P on N's site beside a vacancy of N in free-standing monolayer h-BN
functional: rev-vdW-DF2
remark: depends on the cell's size; a lower bound, as the guest's own compounds aren't counted; not checked against measurements
E$_{f}$ (q = 0), B-rich, μ_P from black P: 5.47 eV
E$_{f}$ (q = 0), N-rich, μ_P from black P: 10.57 eV

a-GeSe, reaction Ge-Ge + H2O → Ge-OH + H-Ge of one molecule with one Ge-Ge bond, at one representative 2.47 Å bond, attacked Ge coordinated to 2 Se and 2 Ge, leaving Ge coordinated to 2 Se and 2 Ge at 91°, 102° and 151° to that bond
functional: rev-vdW-DF2 on r2SCAN+rVV10 geometries
remark: not checked against measurements; a learned potential made the glass
pre-reactive complex energy relative to the separated reactants (free molecule and empty glass): -0.52 eV

bulk GaF3 (space group R-3c), etch reaction GaF3(s) + 2 CF3COOH(g) → GaF(CF3COO)2(g) + 2 HF(g)
functional: RPBE//r2SCAN+rVV10
remark: only r2SCAN+rVV10 has a lab check's verdict
energy change of the overall reaction per etched atom: 1.07 eV

RhAl (CsCl prototype), Σ3 (111)[1-10] symmetric tilt grain boundary, Mg on Al site, 0.61 nm² per solute atom
functional: RPBE
remark: not checked against measurements
lowest segregation energy, referenced to a substitutional site in bulk RhAl (negative values favour segregation): 0.09 eV

hexagonal La2O3 (space group P-3m1), Ge on La's site next to interstitial O, charge +2, spin 1/2, about C1 symmetry, nucleus: La with 8 O at 2.31 to 3.20 Å, 2.58 Å from the atom with the most spin
functional: HSE
remark: the isotropic part lacks core polarization
smallest-magnitude principal value of the ¹³⁹La hyperfine tensor: -4.93 MHz
middle eigenvalue of the ¹³⁹La hyperfine interaction tensor (ordered by absolute value): -10.1 MHz
largest-magnitude principal value of the ¹³⁹La hyperfine tensor: -10.6 MHz

Si vacancy with N in place of C beside it near the interface of SiO2 on the polar faces of 4H-SiC, distance from interface 1 3.2 Å, within 4H-SiC, (0001) Si-face in contact with SiO$_{2}$
functional: TASK
remark: one site in one model; a broken-symmetry spin state; the same calculation in HSE06 missed its lab check
E(0/-1) − E$_{V}$ in terms of the 4H-SiC valence band edge: 0.97 eV

amorphous In-Ga-Zn oxide (In:Ga:Zn = 2:1:2), O atom (bonded to 1 In, 1 Ga and 1 Zn; 3.73 Å from the defect) at interstitial H (charge -1; as H on metal; nearest metals Zn at 1.7 Å, Zn at 1.8 Å, In at 3.0 Å, Ga at 3.0 Å and In at 3.2 Å)
functional: r²SCAN
remark: not checked against measurements; a learned potential made the glass; usually not the lowest form at this charge; without the cell's charged background, about 0.2 eV higher per unit of positive charge; with the core hole its sign may differ
initial-state O 1s core-level shift (CLS) from the mean O binding energy in the defect-free film: -0.59 eV
initial-state oxygen 1s core-electron binding energy minus that of the same atom without the defect: -0.08 eV

the reaction CH3N(CH)CH3* → N(CH3)2* + CH* on Al-terminated D023-ZrAl3(110)
functional: harmonic transition-state theory on RPBE//rev-vdW-DF2
log10 of the rate constant of the forward reaction in s⁻¹ at 200 °C: 7.0
log10 of the rate constant of the forward reaction in s⁻¹ at 300 °C: 8.2
log10 of the rate constant of the forward reaction in s⁻¹ at 400 °C: 9.0
log10(k$_{rev}$/s⁻¹) at 300 °C, per site at unit coverages: -4.7

substitutional N on an O site near the amorphous SiO$_{2}$/amorphous InGaZnO$_{4}$ interface, d = 1.3 Å from interface 1 into a-SiO$_{2}$, first shell 2 Si / 1 Zn
functional: HSE
remark: one site in one model; this method missed its lab check
effective Hubbard correlation energy U of the defect at charge 0: 0.94 eV

gaseous TiCl4(CO), name: carbonyltetrachlorotitanium
functional: binary-encounter-Bethe (BEB) theory on G0W0 levels//ωB97X-D3(BJ)
remark: not checked against measurements
total electron-impact ionization cross section at 12 eV: 0.101 Å²
total electron-impact ionization cross section at 15 eV: 2.35 Å²
total electron-impact ionization cross section at 20 eV: 6.98 Å²
total electron-impact ionization cross section at 30 eV: 13.3 Å²
total electron-impact ionization cross section at 50 eV: 18.4 Å²
total electron-impact ionization cross section at 70 eV: 19.5 Å²

otherwise H-terminated Si(110), band of the Si-Si stretch of SiH3 bonded to Si (mixed with the Ge-Si stretch of SiH2 bonded to Ge and Si; one mode per cell) at the reacting site after the step Si2H6(g) → Si2H5* + H* (at two bonded surface atoms (bare Si and bare Ge)), cell covering 1.3 square nanometres
functional: GGA-PBEsol
remark: not checked against measurements; the product may have lower forms
infrared band strength per cell for out-of-plane polarisation: 2.5 km/mol

Cd-substituted ZnO in the layered hexagonal phase, kept flat, with Cd at 25% cation-site occupancy, wz (0001) in-plane lattice, ε$_{∥}$ = +2%, 1 SQS, Zn$_{36}$Cd$_{12}$O$_{48}$
functional: DFT-LDA
remark: not checked against measurements
unit-cell edge length a: 3.344 Å
c-axis lattice parameter: 4.760 Å

unsupported (100) nanosheet comprising 6 cationic layers of antipolar Pbca-Hf$_{0.5}$Zr$_{0.5}$O$_{2}$, Miller indices referred to a 10.0 × 5.2 × 5.1 Å cell, alternating Hf and Zr planes, 1 HCl adsorbed per 27 Å² cell on each surface
functional: r2SCAN on r2SCAN+rVV10 geometries
remark: not checked against measurements; sensitive to the arrangement of H
abs. face-to-face vacuum-level offset: 0.00 eV

theta-aluminium oxide (space group C2/m, No. 12), $\mathrm{H_{i}}$, overall spin moment 1 μB when the defect charge is 0, 0 μB when it is -1
functional: DD-r2SCAN + one-dimensional multiphonon theory with HSE06 coupling
remark: one charge is never the lowest (negative U); such values missed their lab check badly, and real capture can be far faster
direct multiphonon electron capture cross-section at 300 K, charge state 0: 4.3e-15 cm²
direct NMP hole capture cross section, 300 K, charge state -1: 2.1e-17 cm²

Ca-doped tetragonal (P42/nmc) Hf$_{0.25}$Zr$_{0.75}$O$_{2}$ with Ca on 6.25% of cation sites and compensating vacancies on 3.12% of O sites, zero pressure, one Zr$_{23}$Hf$_{7}$Ca$_{2}$O$_{62}$ SQS
functional: r2SCAN+rVV10
remark: the tetragonal cell is distorted, and is tetragonal only on average
effective number of nearest neighbors of Ca: 6.7
mean bond distance of Ca to its bonded neighbours: 2.358 Å
effective number of nearest neighbors of Zr: 6.7
mean bond distance of Zr to its bonded neighbours: 2.152 Å
effective number of nearest neighbors of Hf: 6.6
mean bond distance of Hf to its bonded neighbours: 2.126 Å

clean Cu(111) surface, band of the rock of CH3 bonded to N (the highest in wavenumber of 3 such; one mode per cell) at the reacting site after the step SiMe3(NMe2) → SiMe3* + NMe2*, cell covering 0.9 square nanometres
functional: rev-vdW-DF2
remark: not checked against measurements; the product may have lower forms
infrared band strength per cell for out-of-plane polarisation: 1.1 km/mol

the reaction C2H2* → 2 CH* on Al-terminated θ-CuAl2(001) precovered with 5.5 N per nm², 1.46 nm² cell
functional: harmonic transition-state theory on r2SCAN+rVV10//rev-vdW-DF2
remark: the same calculation in rev-vdW-DF2 missed its lab check on clean surfaces' barriers; the barrier may be too high, as the path starts above the reactants' lowest state; the surface itself rearranges; the layer rearranges into a higher form than its reference, and a lower one may exist; any barrier to entering the layer is left out
log10 of the reactive sticking coefficient at 300 °C, neglecting site blocking by the layer: 0.0

vanadium on W's site in free-standing monolayer WSi2N4
functional: dielectric-dependent range-separated hybrid r2SCAN
remark: such values missed their lab check
(0/1-) thermodynamic transition level above the valence band edge: 1.03 eV
(0/1-) thermodynamic transition level below the conduction band edge: 2.23 eV
CTL (0/-1) w.r.t. vacuum: -4.76 eV

a Si dangling bond (backed by three N) with added O near the interface of Si3N4 on the polar faces of Al0.25Ga0.75N, 1.0 Å into the amorphous Si3N4 from interface 2, the N face, (000-1), of Al0.25Ga0.75N against Si3N4
functional: HSE
remark: one site in one model; the passivant also bonds to other atoms; this method missed its lab check
isotropic N-14 hyperfine coupling constant of the atom with the largest spin density, charge state 0: 28.1 MHz

alpha-quartz silicon dioxide (space group P3$_{2}$21, No. 154), ($\mathrm{B_{Si}}$–$\mathrm{Hf_{Si}}$) defect complex, charge 0, spin 1/2, about C1 symmetry, nucleus: Si with 4 O at 1.61 to 1.63 Å, 3.89 Å from the atom with the most spin
functional: DD-PBE0 on HSE06 geometries
net spin within the atom's Voronoi cell: -0.001 electrons

bixbyite In2O3 (space group Ia-3), Ga on In's site next to N on O's site, charge +2, spin 1/2, on the In site with 6 O at a mean 2.19 Å, about C1 symmetry, nucleus: In with 6 O at 2.13 to 2.34 Å, 3.32 Å from the atom with the most spin
functional: HSE
remark: the isotropic part lacks core polarization
¹¹⁵In hyperfine A-tensor eigenvalue with the smallest absolute value: 69.3 MHz
indium-115 hyperfine tensor eigenvalue with the second-largest absolute value: 70.0 MHz
¹¹⁵In HFC tensor principal value of greatest magnitude: 92.7 MHz

a single Ag adatom at a B step (with a triangular microfacet) of Re(0001)
functional: r2SCAN+rVV10
closest Re contact distance at the base of the step: 2.75 Å
AIM atomic charge at the step's foot: -0.06 e
magnitude of the Hirshfeld-partitioned spin moment at the step foot: 0.00 Bohr magnetons

monoclinic gallia, ($\mathrm{Al_{Ga}}$–$\mathrm{Mg_{Ga}}$) defect complex, charge +1, spin 1, on the Ga site with 6 O at a mean 2.00 Å and the Ga site with 6 O at a mean 2.00 Å, about C1 symmetry, nucleus: Al with 6 O at 1.88 to 2.00 Å, part of the defect, 4.9 Å from the atom with the most spin
functional: r2SCAN on HSE06 geometries
quadrupole coupling constant C$_{Q}$(²⁷Al): 3.83 MHz
net spin within the atom's Voronoi cell: -0.007 electrons

Al(C2H5)3 adsorbed on Al/Sc-terminated Al3Sc(111) precovered with 5.2 C2H5 per nm², 1.16 nm² cell
functional: rev-vdW-DF2
longest Al-C bond length in the adsorbate: 1.99 Å
r(C–C) within the adsorbate: 1.54 Å

step in which adsorbed Mo(CH$_{3}$)Cl$_{4}$ and adsorbed H react to give adsorbed MoCl$_{4}$ and adsorbed CH$_{4}$ on Mo(111)
functional: rev-vdW-DF2
remark: this method missed its lab check; the path may rise further; a lower minimum lies just before the saddle; only an estimate, as no saddle converged; further bonds break past the saddle; the top lies below the separated reactants or products
barrier height from the separately adsorbed reactants: 0.17 eV

bare (111)B face of GaAs reconstructed with 2×2 periodicity, neutral Mg atom on Ga's site, cell cross-section 1.66 nm² parallel to the surface
functional: RPBE//r2SCAN+rVV10
remark: r2SCAN+rVV10 missed its lab check; may include the trapping of the dopant's carrier
ΔE$_{seg}$(L6→L2), negative for favourable segregation: 0.23 eV
ΔE(6→4), negative when favorable: -0.09 eV

initially bare ZrN(100) after substitution of 2.4 N per nm², each by 3 F, removal of one surface atom as ZrF4(g), simulation cell with a 0.84 nm² cross-section parallel to the surface
functional: rev-vdW-DF2//r2SCAN+rVV10
remark: not checked against measurements; an upper bound
ΔE$_{rem}$ (minimum over sites found, any ligands supplied by the surface): 4.83 eV

lanthanum-doped HfO$_{2}$ in the polar Pca2_1 phase, La on 6.25% of cation sites with compensating V_O on 1.56% of O sites, in-plane cell vectors of the polar phase's (001) plane scaled by 0% biaxial strain, own orientation of lowest energy, one special quasi-random Hf$_{30}$La$_{2}$O$_{63}$ cell
functional: r2SCAN+rVV10
remark: not checked against measurements
shortest cell edge in the pseudocubic setting: 5.043 Å
intermediate edge length of the pseudocubic cell: 5.091 Å
long-axis lattice parameter of the pseudocubic cell: 5.263 Å

the reaction CHCHCH* + O* → CHCHC* + OH* on Rh(100)
functional: harmonic transition-state theory on r2SCAN+rVV10//rev-vdW-DF2
remark: the same calculation in rev-vdW-DF2 missed its lab check on barriers
200 °C forward rate constant per site at unit coverages, log10(k/s⁻¹): 4.3
300 °C forward rate constant per site at unit coverages, log10(k/s⁻¹): 5.7
400 °C forward rate constant per site at unit coverages, log10(k/s⁻¹): 6.7
log10(k$_{rev}$/s⁻¹) at 300 °C, per site at unit coverages: 7.4

Ir(100) bearing a layer of Ir adatoms, 1.19 nm² of surface per periodic cell
functional: rev-vdW-DF2
remark: not checked against measurements
ΔE$_{f}$ per adsorbate at 0.8 nm^-2 vs. Ir(s), mean: 0.85 eV
ΔE$_{f}$ per adsorbate at 13.4 nm^-2 vs. Ir(s), mean: -0.03 eV

anatase TiO2 (space group I41/amd), F on O's site next to Mg on Ti's site, charge 0, spin 1/2, about C2v symmetry, nucleus: Mg with 5 O at 2.03 to 2.17 Å and 1 F at 2.08 Å, part of the defect, 2.17 Å from the atom with the most spin
functional: r2SCAN on HSE06 geometries
remark: this charge is never the stable one; the isotropic part lacks core polarization
isotropic HFCC of magnesium-25: 1.49 MHz
anisotropic ²⁵Mg hyperfine coupling constant b (A∥ = a + 2b): -0.22 MHz

Ti (titanium) (space group P6$_{3}$/mmc, No. 194), vacancy-trapped chlorine
functional: RPBE on rescaled r2SCAN geometries
remark: not checked against measurements
base-10 logarithm of the number of vacancies per host atom needed to bind half of the chlorine atoms at 100 °C: -16.4
base-10 logarithm of the number of vacancies per host atom needed to bind half of the chlorine atoms at 400 °C: -9.6
base-10 logarithm of the number of vacancies per host atom needed to bind half of the chlorine atoms at 800 °C: -6.5